Within DFT-HSE06, an Al-vacancy defect near the interface of pseudomorphically strained Al$_{0.25}$Ga$_{0.75}$N on GaN(0001) (1.0 Å from interface 2 into the Al$_{0.25}$Ga$_{0.75}$N facing the N-polar (000$\bar{1}$) face of GaN, bonded to 4 N) (remark: one site in one model) is found to have an integrated spin density in charge state 0 of 3 Bohr magnetons, a d$_{min}$(N–N) across the vacancy, q = 0 of 3.46 angstrom and a largest local magnetic moment by Hirshfeld analysis, on N, charge state 0 of 0.63 Bohr magnetons. Within HSE06 (partly with r2SCAN force constants) + T-matrix and Boltzmann transport, zinc-site vanadium in ZnInGaO$_{4}$ (R3m) (modeled as ordered, 1 x 10^20 defects per cm^3 of charge +1 and 2 unpaired spins, ignoring phonon scattering by free carriers, mean over all directions) (remark: the same calculation in r2SCAN missed its lab check on dopants that give free carriers; the defect's scattering is probably a little low; leaves out scattering by the defect's spin or reorientation; the real, disordered material conducts heat much less well) is found to have a lattice thermal conductivity at 300 K with defect scattering from force-constant changes only of 23.7 W/m-K. the decomposition of C$_{2}$H$_{5}$* to CH$_{3}$CH* + H* over aluminum-terminated Al$_{3}$Ti(110) with preadsorbed carbon (10.7 atoms/nm²) (surface cell area 1.4 nm²) was studied in optB88-vdW//rev-vdW-DF2 (remark: the same calculation in rev-vdW-DF2 missed its lab check on clean surfaces' barriers; the surface itself rearranges; the layer rearranges into a lower form than its reference; the layer has a lower arrangement that the search missed; the barrier may be too high, as the path starts above the reactants' lowest state; counts from the reactant's rearranged layer; the top may be too high, as its layer is in a higher form than the reactant's; may include a further rebuilding of the surface), where its energy barrier for the surface reaction from the adsorbed initial state equals 1.84 eV. The point defect Au$_{\mathrm{Ge}}$ in rutile GeO$_{2}$ (charge 0, spin 1/2, about C2h symmetry, nucleus: O with 2 Ge at 1.82 to 1.84 Å and 1 Au at 2.10 Å, 2.1 Å from the atom with the most spin, mean of 2 alike) was studied in DFT-HSE06, where its principal component of A(¹⁷O) with the smallest absolute value equals -70.2 MHz, its ¹⁷O A-tensor eigenvalue of intermediate magnitude equals -70.8 MHz, its largest-magnitude principal value of the ¹⁷O hyperfine tensor equals -173 MHz and its core spin-polarisation contribution to A$_{iso}$(¹⁷O) equals 27.9 MHz. Within r2SCAN-D4/SMD//B3LYP-D4, the cleavage of the Si–N bond of the silicon nitride cluster model Si(OH)$_{3}$-NHSiH$_{3}$ by H$_{3}$PO$_{4}$ in aqueous solution (4 extra explicit H2O, [etchant] = 1 M, associative pathway) (remark: this method missed its lab check; ωB97M-V's Si-N barriers are far below those from measured etch rates) is found to have a largest free energy barrier at 25 °C measured from the reactants or any preceding minimum of 35.8 kJ/mol and a log₁₀(k$_{TST}$/s⁻¹) per bond (25 °C, [etchant] = 1 M) of 6.5. Within r2SCAN+rVV10, planar-constrained hexagonal h-Zn$_{0.67}$Mg$_{0.33}$O doped with Ce on 2.08% of cation sites and charge-balanced by 2.08% cation vacancies (unstressed, disorder represented by a single Zn$_{30}$Mg$_{16}$CeO$_{48}$ quasirandom cell) (remark: not checked against measurements) is found to have a unit-cell parameter a of 3.443 angstrom and a lattice constant c of 4.336 angstrom. A nearest-neighbor C$_{\mathrm{Ge}}$–N$_{\mathrm{Ge}}$ pair in Ge (at the measured lattice, charge -2, spin 1/2, about C1 symmetry, nucleus: C with 1 N at 1.24 Å and 2 Ge at 2.05 to 2.10 Å, part of the defect, 4.3 Å from the atom with the most spin) was studied in r2SCAN on HSE06 geometries (remark: probably depends on the cell's size; in a test radical the isotropic part was over 25% off the all-electron value), where its isotropic ¹³C hyperfine coupling constant equals 2.81 MHz and its anisotropic ¹³C HFC A$_{aniso}$ (A∥ = A$_{iso}$ + 2A_aniso) equals -0.16 MHz. The reaction O-InMe2* + O3 → O-InMe(OOOMe)* (oxidant's insertion; following O-H* + InMe3 → O-InMe2* + CH4; the grafted In is bonded to one O and one OH of the surface) on hydroxylated cubic bixbyite In$_{2}$O$_{3}$(111) with 3.4 bridging OH groups per nm² (1.78 nm² surface cell) was studied in rev-vdW-DF2//r2SCAN+rVV10 (remark: not checked against measurements; a barrierless path may exist; one determinant describes ozone poorly; the saddle may be that of another motion), where its apparent barrier referenced to separated reactants equals -0.48 eV and its barrier for the back reaction out of an intermediate equals 2.31 eV. A Ga atom (bonded to 5 O; 3.15 Å from the defect) at interstitial H (charge +1; as a hydroxyl; nearest metals Ga at 2.4 Å, In at 2.6 Å, Ga at 2.7 Å, Ga at 3.1 Å and Ga at 3.2 Å) in amorphous phase of In-Ga-Zn-O with 3:2:1 cation stoichiometry was studied in HSE06 on r2SCAN geometries (remark: such values missed their lab check; a learned potential made the glass; includes a lasting rearrangement of the glass; the sign means little, as η is near 1), where its C_Q (e²qQ/h) of ⁷¹Ga equals -4.9 MHz. The reaction H2O(g) → OH* + H* (dissociative adsorption) at facing atoms of two dimer rows (bare Si and bare Si) on clean 2×1-reconstructed Si(001) (2.36 nm² supercell) was studied in RPBE//r2SCAN+rVV10 (remark: not checked against measurements; a state with two lone dangling bonds may have a lower, spin-polarized form), where its energy of reaction from isolated reactants to product equals -1.73 eV. the tetragonal (P42/nmc) phase of HfO$_{2}$ doped with Na on 6.25% of cation sites, with 4.69% of the O sites vacant for charge compensation (unstressed, disorder represented by a single Hf$_{30}$Na$_{2}$O$_{61}$ quasirandom cell) was studied in DFT-HSE06 (remark: not checked against measurements; the tetragonal cell is distorted, and is tetragonal only on average), where its average high-frequency dielectric constant ε$_{∞}$ equals 4.26. A nearest-neighbor S$_{\mathrm{N}}$–V$_{\mathrm{Ga}}$ pair in GaN (charge 0, spin 1, about C1 symmetry, nucleus: Ga with 4 N at 1.93 to 1.96 Å, 1.93 Å from the atom with the most spin, the lower in isotropic coupling's size of 2 such) was studied in r2SCAN on HSE06 geometries (remark: the isotropic part lacks core polarization; in a test radical the isotropic part was over 25% off the all-electron value), where its ⁶⁹Ga isotropic hyperfine coupling equals -51.2 MHz and its ⁶⁹Ga anisotropic hyperfine parameter b (A∥ = a + 2b) equals 0.70 MHz. An N atom (in N2, which has no bond to the surface; bonded to N; one of 2 alike) of reacted N2O (split into N2 (with no bond to the surface) and O (on Si)) on bare Si$_{0.5}$Ge$_{0.5}$(100) slab with surface dimers buckled in a p(2 × 2) pattern (coverage 0.82 × 10¹⁴ cm⁻²) was studied in HSE06 ΔSCF on r2SCAN+rVV10 geometries (remark: not checked against measurements; one random arrangement of the alloy; other products may be lower; less sure, as electrons probably drifted into a level that the hole pulls down; a charge-transfer final state, so the main line may lie higher), where its N 1s binding energy minus that of N bonded to N in gaseous N$_{2}$O equals -2.33 eV. bulk InSb (F-43m) in which 6.25% of the antimony sites are occupied by carbon (impurity density 9.0×10²⁰ cm⁻³) (neutral dopants in a periodic supercell, lattice constants fixed at the undoped r2SCAN+rVV10 values, without SOC) was studied in TASK on r2SCAN geometries (remark: the same calculation in HSE06 missed its lab check), where its optical band gap widening equals 0.205 eV, its free-hole optical mass m$_{opt}$ equals 0.412 m_e and its ω$_{p}$ (unscreened) equals 1.74 eV. Within DD-PBE0 on HSE06 geometries, a nearest-neighbor La$_{\mathrm{Hf}}$–Ta$_{\mathrm{Hf}}$ pair in monoclinic HfO$_{2}$ (P2$_{1}$/c) (charge +1, spin 1/2, about C1 symmetry, nucleus: Hf with 7 O at 2.02 to 2.23 Å, 3.12 Å from the atom with the most spin) is found to have a spin density integrated over the atom's Voronoi cell of -0.004 electrons. Within rev-vdW-DF2, the dissociation of adsorbed SiH$_{3}$Cl into adsorbed SiH$_{2}$Cl and H on Mo-covered, Si-terminated tetragonal MoSi$_{2}$(112) (19.4 Mo nm⁻²) (surface cell area 1.24 nm²) (remark: this method missed its lab check on clean surfaces' barriers; an adsorbed state may be short-lived; the path may rise further; only an estimate, as no saddle converged) is found to have a reverse activation energy relative to the separately adsorbed products of 2.53 eV. Within DFT-HSE06, Pd on Al's site in InAl7N8 (Cm) (an ordered alloy, on the 2a site with 4 N neighbours at a mean 1.91 Å) is found to have a no-phonon line energy for electron trapping by the defect in charge state 0 of 2.42 eV, a structural relaxation energy after a defect of charge 0 captures an electron of 0.53 eV, an avg. phonon energy (e⁻ capture at q = 0) of 80 meV, a S (Huang–Rhys, lower bound) for e⁻ capture at q = 0 of 6.6, a configuration-coordinate crossing-point barrier for electron capture by the 0 charge state of 1.71 eV and an E$_{em}$ (radiative e⁻ capture, initial charge 0) of 1.90 eV. Within DFT (LDA), a Ruddlesden-Popper Sr$_{5}$Ti$_{4}$O$_{13}$ supercell (2 f.u.) in which Ba replaces 4 of the Sr atoms (lowest arrangement found, stress-free, space group Fmm2, the ideal Ruddlesden-Popper cell's axes a ≤ b, single domain at 0 K and fixed strain) (remark: the same calculation in r2SCAN+rVV10 missed its lab check; functionals disagree on how polar it is; seems to include a switch that may be irreversible; the cell is polar, so this may be a frozen ferroelectric's response) is found to have a large-signal ε$_{r}$ (E ∥ b, ±1 MV/cm) of 177, a change in b-axis polarization from 0 to 1 MV/cm, for the stiffer sign of the field of 12.20 μC/cm², an energy stored per unit volume in a 1 MV/cm field along the stiffer of the ±b directions of 4.56 J/cm³, an electric-field-induced polarisation under 1 MV/cm in the more polarisable sense of the b axis of 18.96 μC/cm² and an energy stored per unit volume in a 1 MV/cm field along the softer of the ±b directions of 4.64 J/cm³. Randomly distributed substitutional Ta on Ti sites in TiSi$_{2}$ (Fddd) (mean over directions with stationary atoms, defect-to-lattice-site ratio 2.9:100, or 9% of the titanium positions) was studied in PBEsol + Kubo-Greenwood (remark: the extrapolation to zero broadening is over 20% unsure; may be somewhat high, as the method gives the perfect crystal a resistivity too), where its residual resistivity ρ$_{0}$ equals 4.4 micro-ohm cm and its residual electrical resistivity normalized by defect concentration equals 1.5 μΩ cm per % of sites. Cl_O in amorphous Ga-Zn oxide (Ga:Zn = 1:5) (O site, d(Ga–O) = 1.80, 1.82 Å and d(Zn–O) = 1.96 Å in the defect-free cell) was studied in DD-PBE0 (remark: a learned potential made the glass; not checked against measurements; one site in one model; includes a lasting rearrangement of the glass), where its Fermi level, counted upwards from the conduction band minimum, at which the ion takes two electrons and parts into a neutral O vacancy and a distant ion (charge +1) equals 0.05 eV. Within DD-RSH-CAM, B on O's site in Si2ON2 (Cmc21) (remark: the carriers may be the host's own; a charge may not be stable) is found to have an upper limit of the stable charge-state range of 5 e. A surface Al atom (bonded to 3 O, and to O of the adsorbate; 0.1 Å below the adsorbate-free surface's top heavy atom) beside intact adsorbed acetylacetone (enol) on bare amorphous Al2O3 (coverage 0.90 per nm²) was studied in r2SCAN ΔSCF on r2SCAN+rVV10 geometries (remark: one small patch, and a learned potential made the glass; at best metastable, as a reacted form is lower), where its XPS chemical shift of Al 2p3/2 from the substrate component equals -0.44 eV, its initial-state component of the Al 2p3/2 binding energy shift with respect to the substrate line equals -0.72 eV and its Al 2p3/2 final-state shift vs. the substrate line equals 0.28 eV. Within optB88-vdW on rev-vdW-DF2 geometries, an ordered monolayer of the amine C10H6F17N (R-NH2 → RNH2*, R = 1H,1H,2H,2H-perfluorodecyl) on ZrO$_{2}$($\bar{1}$11) (monoclinic, clean surface) (remark: not checked against measurements; a small difference, which magnifies errors) is found to have a ΔE$_{rxn}$ per additional molecule for a coverage change from 2.25 to 3.38 nm⁻² (exothermic if negative) of -1.8 eV. the reaction Cu(CF3C(O)CC(CF3)O)(vtms)* → Cu(vtms)* + CF3C(O)CC(CF3)O* on Al/Cu-terminated θ-CuAl2(101) (vtms: vinyltrimethylsilane, SiC5H12) was studied in rev-vdW-DF2 (remark: this method missed its lab check; a bond is so stretched that an adsorbate may be little more than its pieces; the saddle has no imaginary mode on a rigid slab), where its energy barrier for the surface reaction from the adsorbed initial state equals 0.03 eV. Within DFT-r2SCAN, CoAl (Pm$\bar{3}$m) (under equibiaxial tensile strain in the (100) plane, relaxed along the normal) (remark: run without spin, though a magnetic state lies lower at the highest stress; past the first instability in r2SCAN) is found to have a smallest cobalt–aluminum separation at maximum stress between atoms that were neighbours at zero strain of 2.72 angstrom and a maximum Co–Al bond length at peak stress (bonds as defined in the unstrained crystal) of 2.72 angstrom. Within DFT-r2SCAN, the point defect Cu$_{\mathrm{Nb}}$ in ferroelectric LiNbO$_{3}$ is found to have a net atomic charge of Cu from Bader analysis, defect charge state +3 of 1.48 e, a net atomic charge of Cu from Bader analysis, defect charge state +2 of 1.48 e, a net atomic charge of Cu from Bader analysis, defect charge state -2 of 1.51 e, a net atomic charge of Cu from Bader analysis, defect charge state -3 of 1.30 e and a net atomic charge of Cu from Bader analysis, defect charge state -4 of 0.99 e. B2H6 adsorbed on bare hexagonal La2O3(0001) (coverage 0.83 per nm², reacted: 1 of its B on 1 O, 3 of its H on 1 La, 1 of its B on 1 La, rearranged, and in the adsorbate 1 B-H bond opened) was studied in RPBE-D3//r2SCAN+rVV10 (remark: not checked against measurements; other products may be lower), where its ΔE$_{ads}$, reactive, from the gas phase (exothermic < 0) equals -1.38 eV. HF attack on the germanium model cluster GeH$_{2}$(GeH$_{3}$)-GeH$_{3}$ with Ge–Ge bond rupture in aqueous solution (microsolvated with 1 extra H2O, 1 mol·L⁻¹ etchant, adduct-free direct route) was studied in LC-ωPBE-D3(BJ)/SMD//B3LYP-D4 (remark: this method missed its lab check; ωB97M-V's barriers for Ge and SiGe are far above those from measured etch rates), where its largest free energy barrier at 25 °C measured from the reactants or any preceding minimum equals 203.0 kJ/mol and its log₁₀(k$_{TST}$/s⁻¹) per bond (25 °C, [etchant] = 1 M) equals -22.8. Within DFT-PBEsol, Ta(110) with 25% of its top-layer atoms replaced by Mn (remark: the clean slab's structure differs between functionals; the added element's arrangement is assumed) is found to have a vacuum work function of 4.61 eV. Within r2SCAN+rVV10, C_2O≡Si• near the interface of SiO$_{2}$ on 3C-SiC(001) (0.8 Å into the 3C-SiC from interface 1, total charge 0, reaction: Si• + H2 → Si-H + H) (remark: one path at one site in one model; the same calculation in HSE06 missed its lab check) is found to have a TS energy referenced to the separated reactants, neutral dangling bond and gas-phase H$_{2}$ of 1.40 eV and an E(separated products) − E(separated reactants) of 1.19 eV. Within DFT-HSE06, Zn on Hf's site near the interface of amorphous HfO2 on amorphous InGaZnO4 (1.3 Å into the amorphous HfO2 from interface 2, at a site bonded to 6 O) (remark: one site in one model; a metastable level; this method missed its lab check; includes rebonding) is found to have a vertical defect level above the valence band edge of amorphous InGaZnO$_{4}$, charge state -1 to -2 of 3.43 eV, a relaxation energy after the vertical transition from charge -1 to -2 of 1.57 eV, a vertical defect level above the valence band edge of amorphous InGaZnO$_{4}$, charge state -2 to -1 of 0.63 eV, a relaxation energy after the vertical transition from charge -2 to -1 of 1.23 eV and a configuration-coordinate difference ΔQ between the -1 and -2 charge states of 6.6 amu^½ Å. The reaction Hf* + 4 F* + 3 Sn(acac)2(g) → Hf vacancy + HfF(acac)3(g) + 3 SnF(acac)(g) at a top Hf atom (originally bonded to 6 F; already out on the surface, 6.3 Å from its lattice site) on fluorinated m-HfO$_{2}$($\bar{1}$11), F areal density 18.3 × 10¹⁴ cm⁻² (reconstructed surface, 1.31 nm² cell) was studied in HSE06-D3(BJ)//r2SCAN+rVV10 (remark: r2SCAN+rVV10 missed its lab check on which materials etch; the surface has many rebuilt forms, and lower ones may exist; the surface is metastable, as it has a lower form), where its energy of the overall reaction per atom removed equals 1.53 eV.